First-principles data

SevenNet-0+D3(BJ) (machine-learned potential) predicts that AsOCl (space group P4/nmm) (remark: without LO-TO splitting) has a highest optical phonon frequency at Γ of 513 cm^-1.
r2SCAN predicts that Al₂Mo₃Ta₃C₄ (space group P-3m1) has a DOS within ~0.4 eV of E_F of 0.450 states/eV per atom.
PBEsol gives WVNb (space group P3m1) an elastic stiffness c13 of 197.6 GPa, an elastic stiffness c33 of 288.5 GPa, an elastic stiffness c44 of 70.37 GPa, a direction-averaged ω_p of 6.802 eV, a basal-plane Drude plasma energy ħω_p of 6.764 eV and a bare c-axis plasma frequency ω_p,c of 6.876 eV.
vdW-DF3-opt2 predicts that Al₃NPAs (space group P3m1) (P = 4 GPa) has a volume of 17 A^3/atom.
WC predicts that AlLiNa₂I₄ (space group I4/mmm) has an elastic stiffness c13 of 6.78 GPa, an elastic stiffness c33 of 44.30 GPa, an elastic stiffness c44 of 5.67 GPa, an isotropic Poisson ratio (VRH) of 0.286, an aggregate compressional wave velocity V_P of 2.878 km/s and an aggregate shear-wave velocity V_S of 1.577 km/s.
r2SCAN gives NaLuS2 (space group R-3m) (+3% biaxial strain in the (0001) plane, other dimensions held) a theoretical electronic band gap of 2.9 eV.
r2SCAN gives GaIn₄P₅ (space group R3m) a crystallographic density D_x of 4.605 g/cc, an average nearest-neighbor distance of 2.495 Å, an a-axis lattice constant of 4.113 Å, a cell parameter along the c axis of 50.49 Å and a mean bond length between the P site and its 4 nearest neighbours of 2.522 Å.
DD-r2SCANH gives GaIn₃Ca₂Te₈ (space group Pm) a theoretical electronic band gap of 1.5 eV.